DFT results

According to MACE-MPA-0 (machine-learned potential), trigonal CsScCdCl6 (space group P312) has a K0 of 12 GPa.
At the r2SCAN+D3(BJ) level, cubic niobium(IV) selenide (NbSe2) (space group Pa-3) shows a K0 of 108 GPa. When NbSe2 (P63/mmc) is measured, the bulk modulus is 41 GPa.